Simulation summary

* SnGeSiN4 [Imma], antimony atom occupying a germanium lattice site, site fraction 1/4: r²SCAN cell length a 5.888 Å, lattice parameter b 6.073 Å, c 8.415 Å, average bond length at the dopant site (6 nearest neighbors) 2.096 Å, relative change in volume per atom 3.239 %
* Li4Cl3Br [Cmmm], Te substituting for Br, 1 in 4: PBE cell length a 7.545 Å, lattice parameter b 10.67 Å, c 3.654 Å, average bond length at the dopant site (6 nearest neighbors) 2.795 Å, relative change in volume per atom 2.201 %
* ZrHfSiO6 [P2]: LDA cell length a 5.697 Å, lattice parameter b 6.353 Å, c 5.662 Å, density 3.574 g/cm3, avg. NN distance rNN 1.757 Å, mean bond length at the Zr site for 4-fold coordination 1.942 Å
* Cd3ZnS2Se2 [Pm], indium atom occupying a cadmium lattice site (site 3 of 3), doped with 8.33% indium, biaxially strained by +1.2% in the ordered crystal's own (001) plane: PBEsol cell length a 7.156 Å, lattice parameter b 4.178 Å, c 7.241 Å, average bond length at the dopant site (4 nearest neighbors) 2.625 Å, relative change in volume per atom 0.472 %
* yavapaiite-type BaGeP2O8 [C2/m], chlorine atom occupying an oxygen lattice site (4-fold site), site fraction 1/24: PBEsol cell length a 8.086 Å, lattice parameter b 5.126 Å, c 7.821 Å, average distance from the dopant atom to the nearest neighboring atom 2.620 Å, relative change in volume per atom 3.447 %
* ordered SnS1.75Se0.25 [P1], tellurium atom occupying a sulfur lattice site (site 4 of 7), site fraction 1/14: PBE+D3(BJ) cell length a 3.719 Å, lattice parameter b 6.438 Å, c 12.39 Å, average bond length at the dopant site (3 nearest neighbors) 2.864 Å, relative change in volume per atom 2.902 %
* ordered Cd0.5Zn0.5O [Pmn2_1], indium atom occupying a cadmium lattice site, dopant: In, 12.5%: PBEsol cell length a 3.395 Å, lattice parameter b 6.066 Å, c 5.311 Å, average bond length at the dopant site (4 nearest neighbors) 2.095 Å, relative change in volume per atom 0.070 %
* InGa2N3 [P6_3mc], magnesium atom occupying a gallium lattice site (site 1 of 2), site fraction 1/12: PBE cell length a 3.339 Å, c 16.46 Å, average bond length at the dopant site (4 nearest neighbors) 2.112 Å, relative change in volume per atom 0.491 %